At the ωB97X-D3(BJ) level, gaseous OsS (name: osmium monosulfide) shows a distance between the osmium and sulfur atoms of 2.067 Å.
At the r²SCAN level, the B-doped Σ7 (321)[-111] symmetric tilt grain boundary of bcc Mo (1.08 at/nm² of solute) (remark: this method missed its lab check) shows an E_seg at the most stable site (reference: most stable site in bulk Mo, negative = bound) of -2.86 eV.
At the ωB97M-V/SMD//B3LYP-D4 with 12 explicit outer waters level, the addition of neutral HF to [Ge(OH)4] yielding [GeF(OH)3(H2O)] in aqueous medium (remark: not checked against measurements, and ωB97M-V/SMD's mean absolute error on binding constants is 1.8 log units) shows a log10 equilibrium constant (25 °C) of 3.4 and a ΔG°_rxn(25 °C) of -19.2 kJ mol⁻¹.
At the ωB97M-V/SMD//B3LYP-D4 level, aqueous-phase scission of the boron–nitrogen bond in B(OH)2-NHSiH3 (a molecular model for SiBN) by the F⁻ ion (3 added explicit waters, c(etchant) = 1 mol/L, along the associative path) (remark: this method missed its lab check) shows a fourth transition-state free energy with respect to infinitely separated reactants (boron–nitrogen bond cleavage, 25 °C) of 67.3 kJ mol⁻¹ and a relative Gibbs energy of the post-reaction complex (25 °C, separated reactants as zero) of 11.1 kJ mol⁻¹.
According to HSE, substitutional F on the Se site in a freestanding pentagonal PdSe2 monolayer (remark: a hybrid suits the metal reservoir poorly; a lower bound, as the guest's own compounds aren't counted; not checked against measurements) has a ΔEf, neutral charge state, Se-rich, F supplied by F2 gas of -0.46 eV and a ΔEf, neutral charge state, Pd-rich, F supplied by F2 gas of -1.11 eV.
At the rev-vdW-DF2 level, an adlayer of tmm on Ru/Si-terminated CsCl-type RuSi(110) (0.97 nm² cell, tmm: trimethylenemethane) shows a surface work function at 1.0 adsorbates/nm² of 4.53 eV, an average net Bader charge on each adsorbate at 1.0 nm^-2 of -0.76 e, a surface work function at 2.1 adsorbates/nm² of 4.26 eV, an average net Bader charge on each adsorbate at 2.1 nm^-2 of -0.77 e, a surface work function at 3.1 adsorbates/nm² of 3.96 eV and an average net Bader charge on each adsorbate at 3.1 nm^-2 of -0.79 e.
At the LAK on r²SCAN geometries level, an O atom (bonded to 4 Zn; 3.16 Å from the defect) at an O vacancy holding one H (charge -1; as H on metal; the missing O was bonded to 1 Ga and 3 Zn; nearest metals Ga at 1.8 Å, Zn at 1.9 Å, Zn at 2.2 Å, Zn at 2.6 Å and Zn at 3.3 Å) in a-InGaZnO (In:Ga:Zn = 1:3:6) (remark: such values missed their lab check; a learned potential made the glass; metals trap two of the electrons, and in HSE06 such forms are almost never as stable as charge +1; the sign means little, as η is near 1) shows a ¹⁷O quadrupolar coupling constant C_Q of 2.16 MHz.
At the r²SCAN + one-dimensional multiphonon theory with HSE06 coupling level, the Au_i defect in alpha-quartz SiO2 (space group P3221, trigonal) (M_tot = 0 μ_B at q = +1, M_tot = 1 μ_B at q = 0) (remark: one charge is never the lowest (negative U); the carrier changes its orbital on the way; from an extrapolated curve; near or past the s-wave limit, so it only shows fast capture; such values missed their lab check badly, and real capture can be far faster) shows a σn(T = 300 K) for direct multiphonon capture of an electron at a defect of charge +1 of 1.3e-12 cm².
At the HSE06 ΔSCF on r²SCAN+rVV10 geometries level, a C atom (in C3H9Si; bonded to 3 H and Si; one of 3 alike) of reacted SiMe3Cl (split into C3H9Si (on O) and Cl (on In)) on OH-terminated amorphous InGaZnO4 (6.9 OH nm⁻²) (adsorbed at an areal density of 0.86/nm²) (remark: its lab check passed, but had no case like this; one small patch, and a learned potential made the glass; the surface is metastable, as it has a lower form; other products may be lower) shows a BE(C 1s) relative to E_vac of the surface prior to adsorption (single-line experimental calibration) of 289.47 eV.
At the HSE06 on r²SCAN geometries level, an O atom (bonded to 3 Ga; 3.02 Å from the defect) at interstitial H (charge -1; as H on metal; nearest metals Ga at 1.6 Å, Ga at 2.1 Å, Ga at 2.8 Å, Ga at 2.8 Å and Ga at 3.5 Å) in amorphous Ga2O3 (remark: such values missed their lab check; a learned potential made the glass; usually not the lowest form at this charge) shows a ¹⁷O quadrupolar coupling constant C_Q of 5.88 MHz.
At the scalar-relativistic r²SCAN level, a free pair of neutral bromine and antimony atoms (state: lowest found, ratio: interaction energy / unscreened nuclear repulsion energy) (remark: not checked against measurements) shows an interatomic screening function at 1.3 Å separation of 0.00314, an interatomic screening function at 1.4 Å separation of 0.00225, an interatomic screening function at 1.5 Å separation of 0.00157, an interatomic screening function at 1.6 Å separation of 0.00106, an interatomic screening function at 1.8 Å separation of 0.000376 and an interatomic screening function at 2 Å separation of 5.29e-06.
At the HSE06 on r²SCAN geometries level, a Zn atom (bonded to 4 O; 3.91 Å from the defect) at interstitial H (charge -1; as a hydroxyl; nearest metals Ga at 2.4 Å, Zn at 2.5 Å, Zn at 2.5 Å, In at 2.5 Å and Zn at 2.6 Å) in a-InGaZnO (In:Ga:Zn = 2:1:3) (remark: such values missed their lab check; a learned potential made the glass; it may ionize in a larger cell; metals trap two of the electrons, and in HSE06 such forms are almost never as stable as charge +1; includes a lasting rearrangement of the glass) shows a C_Q (e²qQ/h) of ⁶⁷Zn of 17.3 MHz.
At the a collision-limit estimate on r²SCAN-D4//PBE0-D3(BJ) level, the gas-phase reaction W(CO)4 → W(CO)3 + CO (remark: not checked against measurements) shows an upper-limit estimate of log10(k∞ / s⁻¹) at T = 200 °C of -4.9, an upper-limit estimate of log10(k∞ / s⁻¹) at T = 300 °C of -1.0 and an upper-limit estimate of log10(k∞ / s⁻¹) at T = 400 °C of 1.8.
At the r²SCAN+rVV10//rev-vdW-DF2 level, the reaction Ti(N(CH3)2)4(g) + 1/2 [AlI3]2(g) + 3/2 H2(g) → TiAl(s) + 2 HN(CH3)2(g) + 2 CH3NCH2(g) + 3 HI(g) (remark: this method missed its lab check, putting depositions too far uphill) shows an electronic contribution to the reaction energy of 7.02 eV, a ΔrG at 200 °C, pi = 1 bar for every gas of 3.93 eV, a ΔrG at 300 °C, pi = 1 bar for every gas of 3.34 eV and a ΔrG at 400 °C, pi = 1 bar for every gas of 2.75 eV.
According to LC-ωPBE-D3(BJ)/SMD//B3LYP-D4, the aqueous cleavage of the Si-H bond of Si(AsH2)(SiH3)(OH)-H (a cluster model of silicon with arsenic) by HF2⁻ (3 added explicit waters, c(etchant) = 1 mol/L, along the associative path) (remark: this method missed its lab check; the change with temperature is unreliable) has a common logarithm of the transition-state theory (TST) rate per bond per second in 1 molar etchant at 80 °C of 1.8.
According to transition-state theory on rev-vdW-DF2//r²SCAN+rVV10, the reaction RuO4 → RuO3* + O* at a full inhibitor layer of ethanethiol (bound by EtSH → C2H5S* + ½ H2; 6.3 per nm²) on bare Ru(0001) (1.57 nm² cell, gas at 10 Pa) (remark: not checked against measurements; each molecule is taken to wait as the bound ion; from a constrained structure, not a true saddle; the adsorbed precursor is ionized, so this holds only at about one per cell; the inhibitors move aside, over an unknown barrier; the rate leaves out the wait in a deeper state, so may be far too fast; the top may be a constrained point on the way into the layer; with estimated vibrations) has a log10 of the net rate per site in s⁻¹ at 150 °C, for this reaction in the absence of competing ones of -1.1, a log10 of the net rate per site in s⁻¹ at 250 °C, for this reaction in the absence of competing ones of -0.7 and a log10 of the net rate per site in s⁻¹ at 350 °C, for this reaction in the absence of competing ones of -0.5.
At the PBEsol on r²SCAN+rVV10 geometries level, FE Hf0.5Zr0.5O2(001) (Pca2_1) between Si-terminated CoSi2(001) plates with no voltage across them (8 cation planes thick, ordered alloy, fluorite-type CoSi2 strained to fit the film, abrupt single-domain model, polarization counted from cubic fluorite, with 1 O removed for each outermost cation at its top interface, polarized away from the top interface) (remark: not checked against measurements; the electrode is strained by up to 5.1%) shows a through-thickness electric field in the film (positive along P, negative against it) of 0.1 MV/cm.
At the r²SCAN level, cubic perovskite CsHgCl3 (remark: without dispersion, so weakly bound layers or chains may lie too far apart) shows a cell length a of 5.325 Å. Measurements on it find a = 5.45 Å (E2_1 (perovskite type)).
At the r²SCAN+rVV10 level, one Ar atom in amorphous Si:H at 10 at.% H concentration (cell composition H12Si108) (at rest in the lowest-energy site of one cell, centered 2.31 Å from the nearest atom of the pristine glass, shortest contact Ar–H 2.47 Å) (remark: a learned potential made the glass) shows an argon partial charge from Bader analysis of -0.04 e, a max. glass-atom displacement of 0.19 Å and a ΔE_strain of the amorphous host of 0.08 eV.
At the GGA-PBEsol level, F on O's site in a stack of orthorhombic Hf0.5Zr0.5O2 between W(001) electrodes (2.1 Å from the electrode's outer plane at interface 1, at a site bonded to 2 Hf + 1 W, 7.5×10¹³ per cm²) (remark: one site in one model; the oxide holds a little charge at the Fermi level; only its sign was checked against measurements) shows an electron barrier shift (positive for an increase in effective work function) of -0.05 eV.
At the RPBE on rescaled r²SCAN geometries level, an isolated 2.29 nm thick (110) slab of Rh (space group Fm-3m, cubic) (thickness of 17 atomic planes) (remark: functionals differ widely on its moments) shows a DOS at EF of 1.58 states/(eV atom).
At the r²SCAN+rVV10//rev-vdW-DF2 level, Al(C2H5)3F* + TiF3* -> Al(C2H5)2F* + Ti(C2H5)F3* on Al-terminated Al3Ti (110) (remark: the same calculation in rev-vdW-DF2 missed its lab check; may include the slab's own magnetism; no saddle was found on the path) shows a barrier along the proposed path, relative to the separately adsorbed reactants of 0.17 eV.
According to HSE06 on r²SCAN geometries, an In atom (bonded to 6 O; 3.40 Å from the defect) at interstitial H (charge -1; as H on metal; nearest metals In at 1.8 Å, In at 2.0 Å, In at 3.1 Å, In at 3.4 Å and In at 3.4 Å) in amorphous In2O3 (remark: such values missed their lab check, which had only other elements; a learned potential made the glass; usually not the lowest form at this charge; includes a lasting rearrangement of the glass) has a nuclear quadrupole interaction constant C_Q(¹¹⁵In) of 79 MHz.
According to B2GP-PLYP-D3(BJ)//ωB97X-D3(BJ), the electron-induced loss of a singly charged hydrogen cation from gas-phase SnHBr3 leaving neutral SnBr3 and 2 free electrons (remark: not checked against measurements) has a thermochemical threshold Eth(0 K) of 16.28 eV.